Calculations on the band of the O-H stretch of hydrogen-bonded OH bonded to Si (the lower in wavenumber of 2 such; one mode per cell) at the reacting site before the step In-O-H* + HfCl4 → In-O-HfCl3* + HCl (earlier: InMe3 binds at O-H and loses Me as CH4, then H2O replaces the grafted group's Me with OH, releasing CH4 (twice)) on α-cristobalite SiO2(101) with 4.9 single silanols per nm² (1.6 nm² cell) with PBEsol yield a bond length averaged over the stretching bonds of 1.005 Å.